DD-r²SCAN + one-dimensional multiphonon theory with HSE06 coupling run on zinc-blende SiC, iron replacing silicon, net spin 4 μB at charge 0 and 5 μB at charge -1 (remark: other routes probably dominate; such values missed their lab check badly, and real capture can be far faster) finished: direct MPE electron capture cross section at room temperature (initial charge 0) = 2.1e-21 cm²
r²SCAN ΔSCF run on a-In-Zn-O (cation ratio In:Zn = 1:2), O atom (neighbours Zn at 1.91 Å (which has 4 O), Zn at 1.93 Å (4 O), In at 2.15 Å (5 O); 3.14 Å from the defect) at an O vacancy (charge +2; the missing O was bonded to 1 In and 3 Zn; nearest metals Zn at 2.5 Å, In at 2.8 Å, Zn at 2.9 Å, Zn at 3.0 Å and Zn at 3.1 Å) (remark: not checked against measurements; a learned potential made the glass; without the cell's charged background, about 0.2 eV higher per unit of positive charge) finished: O 1s core-level shift (CLS) from the mean O binding energy in the pristine film = -0.28 eV
r²SCAN+rVV10 run on polar Pca2₁ Hf0.75Zr0.25O2 containing Gd on 12.5% of cation sites together with compensating O-site vacancies on 3.12% of O sites, stress-free, one quasi-random Hf21Zr7Gd4O62 cell, uniform polarization reversal with oxygen crossing the cation planes, through Pbcm finished: average relative displacement of anions and cations on polarization reversal = 0.760 Å, path-averaged dynamical charge of the anion = -2.01 e
DFT (PBEsol) run on t-phase Hf0.5Zr0.5O2 (P42/nmc) with 6.25% Ba (cation-site basis) and 3.12% compensating O vacancies (O-site basis), clamped to the polar phase's (111) plane at -2% biaxial strain, in its own lowest orientation, one quasi-random Hf15Zr15Ba2O62 cell (remark: the same calculation in r2SCAN+rVV10 missed its lab check; the tetragonal cell is distorted, and is tetragonal only on average) finished: energy relative to the polar orthorhombic Pca2_1 film = -28.4 meV per formula unit
transition-state theory on HSE06-D3(BJ)//r²SCAN+rVV10 run on bare GaP(110) surface, etch step CF3I(g) → CF2 (on 1 Ga) + F (on 1 Ga) + I (on 1 P) (CF3I breaking its C-I bond), 1.25 nm² cell (remark: not checked against measurements) finished: log10 of the rate per empty site in s⁻¹ for gas-phase reactant at 1 Torr crossing the barrier at 250 °C = -6.1, log10 of the rate per empty site in s⁻¹ for gas-phase reactant at 1 Torr crossing the barrier at 600 °C = -2.7, log10 of the rate coefficient in s⁻¹ for crossing the activation barrier from the adsorbed state, 25 °C = -12.6, log10 of the rate coefficient in s⁻¹ for crossing the activation barrier from the adsorbed state, 250 °C = -1.7, log10 of the rate coefficient in s⁻¹ for crossing the activation barrier from the adsorbed state, 600 °C = 4.2
harmonic transition-state theory on optB88-vdW//rev-vdW-DF2 run on SiHCH3* dissociation into SiCH3* + H* on ScSi(010) (Sc/Si termination, c < a < b setting) (remark: the same calculation in rev-vdW-DF2 missed its lab check on barriers) finished: log10 of the forward rate constant in s⁻¹ at 200 °C = 8.4, log10 of the forward rate constant in s⁻¹ at 300 °C = 9.2, log10 of the forward rate constant in s⁻¹ at 400 °C = 9.7, log10 k_b (s⁻¹ per site, unit coverages) at 300 °C = 7.6
r²SCAN with HSE06 band edges run on ferroelectric LiTaO3 (space group R3c), platinum replacing tantalum (remark: spin-orbit coupling matters here, and is left out; less sure for a partly filled d or f shell; a charge may not be stable; the host's gap is unsure) finished: (2+/1+) defect level above the top of the valence band = 1.29 eV, (2+/1+) defect level below the bottom of the conduction band = 4.15 eV, (1+/0) defect level above the top of the valence band = 1.52 eV, (1+/0) defect level below the bottom of the conduction band = 3.92 eV
HSE06-D3(BJ)//r²SCAN+rVV10 run on clean strained-Si (001) surface (2×1, −3.0% in-plane strain), neutral Bi atom on Si's site, 2.22 nm² cell (remark: r2SCAN+rVV10 missed its lab check; its electronic state is in doubt; may include the trapping of the dopant's carrier) finished: ΔE_seg (L9 → L6), <0 favourable = -0.14 eV
HISS run on S_O near the interface of monolayer MoS2 capped with amorphous Al2O3, 6.6 Å into the amorphous Al2O3 from interface 1, at a site bonded to 3 Al (remark: one site in one model; includes a wider rearrangement of the stack; the same calculation in HSE06 missed its lab check) finished: spacing of the (q/q−1) and (q+1/q) charge transition levels, U_eff = ε(q/q−1) − ε(q+1/q), at q = +1 = -1.92 eV
HSE06-D3(BJ)//r²SCAN+rVV10 run on NiF2(110), reaction Ni* + 2 F* + HNMe2(g) → Ni vacancy + NiF(NMe2)(g) + HF(g) at a top Ni atom (originally bonded to 5 F), 1.20 nm² cell (remark: r2SCAN+rVV10 missed its lab check on which materials etch) finished: total reaction energy per atom removed = 5.40 eV
r²SCAN+rVV10 run on indium- and vanadium-doped TiO2 anatase (1 In and 1 V in place of titanium in 16 formula units), lowest arrangement found, stress-free, space group P1 (remark: not checked against measurements) finished: proportion of the valence band edge derived from oxygen states = 0.96, V character of the CBM = 0.75, O character of the CBM = 0.15, Ti character of the CBM = 0.10
r²SCAN-D4/SMD//B3LYP-D4 run on germanium–germanium bond cleavage of Ge(OH)3–GeH3 by acid hydrolysis with H3O⁺ in water, modelling germanium, 3 further explicit waters, etchant at 1 mol/L, associative path (remark: this method missed its lab check; in ωB97M-V/SMD it lies below a neighboring minimum, so is no barrier from that side; probably too high, as the hydronium must stay beside the bond) finished: Gibbs free energy of TS3 (2 H transfers) relative to the separated reactants at 25 °C = 169.6 kJ/mol
r²SCAN+rVV10 run on α-cristobalite SiO2(101) with an F coverage of 4.9 nm⁻², ligand transfer F* + Htfac → tfac* + HF (tfac = trifluoroacetylacetonate), which hands tfac to a top Si atom (originally bonded to 3 O and 1 F), 1.63 nm² cell finished: zero-point vibrational energy correction to the barrier from the adsorbed state = -0.07 eV, zero-point correction to the apparent activation barrier, measured from the separated reactants = -0.05 eV, zero-point correction to the adsorption energy before reaction = 0.03 eV
PBEsol ΔSCF on r²SCAN+rVV10 geometries run on bare Cu(100), Cl atom (bonded to 4 Cu of the surface) of the adsorbed product of the step SiH2Cl2 → SiH2Cl* + Cl*, coverage 0.99 per nm² (remark: not checked against measurements; the product may have lower forms) finished: ΔBE(Cl 2p3/2) vs. Cl bonded to Si in SiH2Cl2(g) (adsorbate-free surface work function Φ added) = -3.02 eV
r²SCAN ΔSCF run on amorphous In-Zn oxide (In:Zn = 2:1), Zn atom (with a share of the trapped electrons; neighbours O at 1.89, 1.90 and 2.01 Å; nearest metal In at 2.73 Å; 2.32 Å from the defect) at interstitial H (charge -1; as a hydroxyl; nearest metals Zn at 2.3 Å, Zn at 2.4 Å, Zn at 2.7 Å, In at 2.7 Å and In at 3.0 Å) (remark: not checked against measurements; a learned potential made the glass; it may ionize in a larger cell; metals trap two of the electrons, and in HSE06 such forms are almost never as stable as charge +1; without the cell's charged background, about 0.2 eV higher per unit of positive charge) finished: Zn 2p core-level shift (CLS) from the mean Zn binding energy in the pristine film = -0.43 eV
r²SCAN-D4/SMD//B3LYP-D4 run on Sc–O bond cleavage by HF in the scandium silicate cluster model Sc(OH)2(H2O)-OSi(OH)3 in aqueous solution, 3 further explicit waters, etchant at 1 mol/L, a path on which the metal first binds the new group (remark: this method missed its lab check; includes the metal's uptake of water; the metal may hold too few waters; forms with a further bridge, which can be much lower, were left out) finished: ΔG(separated reactants → reactant complex) at 25 °C = -69.2 kJ/mol, Gibbs free energy of the first transition state (Sc-F bond formation) relative to the separated reactants at 25 °C = -44.5 kJ/mol, G_rel of the intermediate after coordination of a new non-water ligand to the metal and before bond cleavage (25 °C, reference: separated reactants) = -93.1 kJ/mol, G(TS2) − G(separated reactants) for the Sc–O bond-breaking step at 25 °C = -45.7 kJ/mol, relative Gibbs energy of the post-reaction complex (25 °C, separated reactants as zero) = -81.2 kJ/mol
r²SCAN+rVV10//rev-vdW-DF2 run on the reaction SiHCl3* → SiHCl2* + Cl* on Ru/Si-terminated CsCl-type RuSi(110) precovered with 16.5 Ru per nm², 0.97 nm² cell (remark: the same calculation in rev-vdW-DF2 missed its lab check on clean surfaces' barriers; the program warned about an electronic state; the saddle is mainly another motion than the bond's breaking; further bonds break past the saddle) finished: transition-state energy relative to the gas-phase reactant = -1.04 eV
hybrid DFT (HSE06) run on α-Al2O3, zinc replacing aluminum neighboring the copper interstitial, charge +1, spin 1/2, about C1 symmetry, nucleus: Al with 6 O at 1.83 to 1.97 Å and 1 Cu at 2.28 Å, 2.28 Å from the atom with the most spin (remark: the isotropic part lacks core polarization) finished: isotropic ²⁷Al HFCC = -5.06 MHz, ²⁷Al dipolar hyperfine coupling b (A_∥ = a_iso + 2b) = 0.92 MHz
r²SCAN+rVV10 run on polar Pca2₁ Hf0.5Zr0.5O2 containing Ho on 6.25% of cation sites together with compensating O-site vacancies on 1.56% of O sites, stress-free, one quasi-random Hf15Zr15Ho2O63 cell, uniform polarization reversal with the polar and spacer layers swapping roles (remark: 4f levels left out) finished: volume per cation site (TS) = 33.84 Å³, calculated E_g (at the transition state) = 4.09 eV
harmonic transition-state theory on optB88-vdW//rev-vdW-DF2 run on the reaction CH3N(CH3)CH2CH2NCH* → CH3N(CH3)CH2CH2N* + CH* on Al-terminated Ni2Al3(10-11) (remark: the same calculation in rev-vdW-DF2 missed its lab check on barriers) finished: log10 of the forward rate constant in s⁻¹ at 200 °C = 0.6, log10 of the forward rate constant in s⁻¹ at 300 °C = 2.8, log10 of the forward rate constant in s⁻¹ at 400 °C = 4.4, log10 k_b (s⁻¹ per site, unit coverages) at 300 °C = -10.8
HISS run on ordered Hf0.5Zr0.5O2 (space group Pc), gold replacing hafnium, net spin 0 μB at charge -1 and 1 μB at charge -2 (remark: the host also self-traps holes; such values missed their lab check) finished: vertical photoluminescence energy for hole capture at charge -2 = 2.07 eV, vertical hole photoionization energy of the defect in charge state -1 = 5.02 eV
r²SCAN ΔSCF run on wurtzite GaN (space group P63mc), interstitial Rh, charge +3, atom: Ga with 4 N at 1.81 to 2.07 Å and 1 Rh at 2.32 Å, 2.3 Å from the defect (remark: such values missed their lab check, which had only other elements) finished: Ga 2p core-level shift (CLS) referenced to the ideal bulk crystal = 1.92 eV, initial-state Ga 2p binding-energy shift with respect to the pristine crystal = 2.07 eV, final-state contribution to the Ga 2p core-level shift relative to the perfect crystal = -0.15 eV
RPBE//r²SCAN+rVV10 run on hydroxylated wz-ZnO(10-10) surface bearing 3.0 terminal and 3.0 bridging OH plus 3.0 H2O per nm², reaction O-H* + AlMe3 → O-AlMe2* + CH4 (first ligand exchange), 1.34 nm² cell (remark: not checked against measurements) finished: precursor-state adsorption energy before reaction (negative = bound) = -0.34 eV, reaction energy with both reactants and products at infinite separation = -2.36 eV, energy of reaction from isolated reactants to adsorbed products, before any product desorbs = -2.17 eV, E_des of the gaseous product = -0.19 eV
r²SCAN+rVV10 run on slab model of the orthorhombic Pca21 HfO2 (100) surface (free-standing, 6 cation layers), polar axis c, 1×2 cell, bare, doped with 1 N for O and 1 F for O per 51 Å² cell, dopants in the middle layers (remark: not checked against measurements; the doped film is only metastable) finished: N substitution energy, HF and NH3 consumed and H2O produced = 2.058 eV per N, absolute difference in vacuum-level step between the doped and undoped films = 0.11 eV
ωB97X-D3(BJ) run on transition state of the gas-phase ligand exchange MoO2(acac)2 + SiH2I2 → MoO2(acac)I + SiH2IOC(CH3)(CHC(CH3)(O)), singlet path; acac: acetylacetonate finished: incipient Si–O bond distance = 1.74 Å, Mayer bond order of the forming Si-O bond = 0.81
rev-vdW-DF2 run on N2O* → NO* + N* on acac-precovered Ir(111) (3.1 acac/nm²), 1.61 nm² cell, acac: acetylacetonate (remark: this method missed its lab check on clean surfaces' barriers; the layer rearranges into a lower form than its reference; the layer has a lower arrangement that the search missed; the barrier may be far too high, as the path may not begin at the reactant's lowest pose; the search may have missed a lower arrangement of the layer) finished: reverse barrier referenced to the products adsorbed separately = 1.64 eV
binary-encounter-Bethe (BEB) theory on G0W0 levels//ωB97X-D3(BJ) run on gaseous FeH2(CO)4, name: tetracarbonyldihydridoiron (remark: not checked against measurements) finished: maximum total EI cross section = 16.2 Å², electron energy at the peak of the ionisation cross section = 98 eV
DFT (r2SCAN) run on amorphous InGaZnO4 of low density (5.53 g/cm³), Ga atom (bonded to 4 O; 3.49 Å from the defect) at interstitial H (charge -1; as H on metal; nearest metals Ga at 1.5 Å, Ga at 2.7 Å, Ga at 2.8 Å, Ga at 3.2 Å and Zn at 3.3 Å) (remark: not checked against measurements; a learned potential made the glass; usually not the lowest form at this charge; includes a lasting rearrangement of the glass; without the cell's charged background, about 0.2 eV higher per unit of positive charge; with the core hole its sign may differ) finished: initial-state ΔBE(Ga 1s) vs. the Ga mean in the defect-free film = 0.06 eV, initial-state Ga 1s core-level binding energy shift relative to the same atom in the defect-free structure = 0.07 eV
r²SCAN+rVV10 run on monoclinic (P21/c) HfO2 with Y on 9.38% of the cation sites and V on 9.38% of the cation sites, stress-free, one quasi-random Hf26Y3V3O64 cell finished: monoclinic β angle = 98.4 degrees, V per cation = 34.55 Å³
r²SCAN+rVV10 run on 4-layer stack of MoSi2N4 in AbBcBbA BcCaCcB CaAbAaC BcCaCcB stacking, sites lettered from the bottom, anions in capitals finished: van der Waals gap between the facing atomic planes of layers 1 and 2 from the bottom = 2.991 Å, van der Waals gap between the facing atomic planes of layers 2 and 3 from the bottom = 2.988 Å, van der Waals gap between the facing atomic planes of layers 3 and 4 from the bottom = 2.991 Å
DFT (r2SCAN) run on V_Si near the SiO2/Si0.75Ge0.25(110) interface (Si0.75Ge0.25 pseudomorphic to Si), 8.7 Å into the Si0.75Ge0.25 from interface 1, at a site bonded to 3 Ge + 1 Si (remark: one site in one model; the same calculation in HSE06 missed its lab check) finished: spacing of the (q/q−1) and (q+1/q) charge transition levels, U_eff = ε(q/q−1) − ε(q+1/q), at q = -1 = 0.28 eV, spacing of the (q/q−1) and (q+1/q) charge transition levels, U_eff = ε(q/q−1) − ε(q+1/q), at q = -2 = 0.33 eV, spacing of the (q/q−1) and (q+1/q) charge transition levels, U_eff = ε(q/q−1) − ε(q+1/q), at q = -3 = 0.29 eV
HSE06 ΔSCF on r²SCAN+rVV10 geometries run on hydroxylated β-Ga2O3(010), with 5.8 terminal OH and 5.8 bridging OH per nm², surface O atom (bonded to 2 Ga, and to Sn of the adsorbate; 1.7 Å below the adsorbate-free surface's top heavy atom; one of 2 alike) beside the adsorbed product of the step O-H* + O-Sn(NMe2)3* → (O)2Sn(NMe2)2* + HNMe2 (earlier: Sn(NMe2)4 binds at O-H and loses NMe2 as HNMe2), coverage 0.73 per nm² (remark: its lab check passed, but had no case like this; the product may have lower forms) finished: E_B(O 1s) (adsorbate-free surface E_vac = 0, calibrated to one experimental line) = 535.39 eV, O 1s chemical shift referenced to the substrate's own O 1s line = -0.36 eV